compound	case	functional	remark	result
SiCl4* → SiCl3* + Cl* on Co/Si-terminated CoSi(100) with 3.2 Me-amd per nm²	1.56 nm² cell, Me-amd: N,N'-dimethylacetamidinate	harmonic transition-state theory on optB88-vdW//rev-vdW-DF2	the same calculation in rev-vdW-DF2 missed its lab check on clean surfaces' barriers; the layer has a lower arrangement that the search missed; the barrier may be too low, as DFT didn't follow the whole path; a lower path may have been missed; may be too fast, as any rise to the separated fragments isn't counted	200 °C forward rate constant, log10(k/s⁻¹) 9.4; 300 °C forward rate constant, log10(k/s⁻¹) 10.0; 400 °C forward rate constant, log10(k/s⁻¹) 10.5
one Pt atom on a free-standing 1H-TaS2 sheet with an isolated Ta vacancy	-	RPBE on rev-vdW-DF2 geometries	not checked against measurements; leaving the opening costs more	E_b for penetration through the sheet, from the most stable site 0.27 eV
three-coordinated Si bonded to one Ge, one O and one Si near the interface of HfO2/SiO2 on Si0.5Ge0.5(001) biaxially strained to Si	0.4 Å into the Si0.5Ge0.5 from interface 4, the lower (001) face of Si0.5Ge0.5 against SiO2, total charge 0, reaction: Si• + H2 → Si-H + H	HISS	one path at one site in one model; the same calculation in HSE06 missed its lab check	E(separated products) − E(separated reactants) 0.81 eV
hafnon (HfSiO4)	Al-on-Si substitution paired with an O vacancy, charge state 0, Cs symmetry	DFT (r2SCAN)	-	⟨d(Al–O)⟩ over 3 O neighbors of the defect Al 1.720 Å; net μ_spin 1 μ_B